First-principles data

single gas-phase pair of neutral P and Ca atoms, ΔE = E_pair − ΣE_atom, lowest electronic state identified | scalar-relativistic PBE0 (remark: not checked against measurements) | interaction energy (1 Å apart) 80.74 eV | interaction energy (1.1 Å apart) 51.40 eV | interaction energy (1.2 Å apart) 33.11 eV | interaction energy (1.3 Å apart) 21.74 eV | interaction energy (1.4 Å apart) 14.58 eV | interaction energy (1.5 Å apart) 9.882 eV
single gas-phase pair of neutral Br and Sn atoms, ΔE = E_pair − ΣE_atom, lowest electronic state identified | scalar-relativistic ωB97M-V (remark: not checked against measurements) | interaction energy (2.2 Å apart) -2.665 eV